First-principles data

Calculations on Pb₂AsTaO₆ in #225 with DFT (PBE) yield a computed direct band gap of 1.191 eV.
With DFT (PBEsol), we obtain for PbSi₃C₄ in #8 a crystallographic density D_x of 5.854 g/cc, a nearest-neighbor distance averaged over all atoms of 1.927 Å, a lattice constant a of 12.00 Å, a unit-cell parameter b of 3.218 Å, a unit-cell edge length c of 5.606 Å and a β (conventional cell) of 117.2 deg.